With DFT-r2SCAN, we obtain for Au₂InPd₂Sb in P4̄m2, #115 a mass density of 11.26 g/cm^3, a mean nearest-neighbour (NN) spacing of 2.765 angstrom, a lattice parameter a of 3.872 angstrom, a c of 8.298 angstrom and an average distance from the Pd site to its 4 nearest neighbors of 2.738 angstrom.

With DFT-r2SCAN, we obtain for CsYTe₂ in P3̄m1, #164 a mass density of 4.923 g/cm^3, a mean nearest-neighbour (NN) spacing of 3.304 angstrom, a lattice parameter a of 4.521 angstrom, a c of 9.088 angstrom and an average distance from the Cs site to its 6 nearest neighbors of 3.851 angstrom.

Calculations on RuIr₂ in Cmcm, #63 with DFT-r2SCAN yield a mass density of 19.22 g/cm^3, a mean nearest-neighbour (NN) spacing of 2.681 angstrom, a lattice parameter a of 8.176 angstrom, a lattice constant b of 4.721 angstrom, a c of 4.346 angstrom and an average distance from the Ir site to its 12 nearest neighbors of 2.705 angstrom.

With DFT-r2SCAN, we obtain for Cu₂BiAlOSe₃ in P1, #1 a mass density of 6.239 g/cm^3, a mean nearest-neighbour (NN) spacing of 2.174 angstrom, a lattice parameter a of 5.205 angstrom, a lattice constant b of 5.631 angstrom, a c of 6.548 angstrom and an average distance from the Bi site to its first coordination shell of 2.568 angstrom.